| Compound | Space group | System | Method | Distance between the Zn-S neighbours that the load stretches most (at 0% tensile strain) [Å] | Distance between the Zn-S neighbours that the load stretches most (at 1% tensile strain) [Å] | Distance between the Zn-S neighbours that the load stretches most (at 2.5% tensile strain) [Å] | Distance between the Zn-S neighbours that the load stretches most (at 5% tensile strain) [Å] | Distance between the Zn-S neighbours that the load stretches most (at 7.5% tensile strain) [Å] | Distance between the Zn-S neighbours that the load stretches most (at 10% tensile strain) [Å] |
|---|---|---|---|---|---|---|---|---|---|
| ZnS | P63mc | wurtzite structure, in tension along [2-1-10], other stresses relaxed | r2SCAN meta-GGA | 2.335 | 2.341 | 2.350 | 2.367 | 2.387 | 2.411 |